Compound	Symmetry	System	measured	Method	Result
TiFeO3	Amm2, No. 38	-	TiFeO3 (R-3): ordered moment = 4 μB (for Fe, approximate, neutron diffraction)	TM	mean density of states in a window of roughly ±0.2 eV centred on EF 0.294 states/eV per atom; spin polarization near the Fermi level -99.09 %; maximum site-projected spin moment 3.567 μB
Hf2Zr2VMoNi2	I4mm, No. 107	-	-	DFT (PBEsol)	net magnetization 0.06 μB per atom
Ca3PbS4	P4/mmm	-	-	DFT-LDA	S-wave velocity of the polycrystalline material 3.135 km s⁻¹; Debye temperature from elastic constants 365.9 K
InAlB2N4	Pm	-2.25% uniaxial strain along [001]	-	SCAN	computed bandgap 2.76 eV